| Compound | System | Theory | Remark | Bader charge of the reacting W atom at the transition state [e] | Bader charge of the reacting C atom at the transition state [e] | Bader charge of the reacting H atom at the transition state [e] |
|---|---|---|---|---|---|---|
| bare W(110) | reaction Mo(C6H6)2 → C12H11Mo* + H* (by C-H scission) at a full inhibitor layer of butanethiol (bound by BuSH → C4H9* + S* + ½ H2; 2.7 per nm²), less one molecule per cell,, 1.48 nm² cell | r2SCAN+rVV10 | a spectator ligand has slipped on or left its metal; an unconfirmed saddle; the inhibitors move aside, over an unknown barrier | 0.33 | -0.47 | -0.12 |